{"compound": "the gas-phase dissociative ionization e⁻ + Al(NMe2)2 → Al(NMe2) + NMe2⁺ (rearranged) + 2 e⁻", "method": "ωB97M-V//ωB97X-D3(BJ)", "remark": "not checked against measurements", "thermochemical threshold energy at 0 K [eV]": 7.55}
{"compound": "gas-phase dissociative ionization e⁻ + SiCl2(NMe2)2 → SiCl2(NMe2) + NMe2⁺ (rearranged) + 2 e⁻", "method": "r2SCAN-D4//ωB97X-D3(BJ)", "remark": "not checked against measurements", "thermochemical threshold energy at 0 K [eV]": 9.78}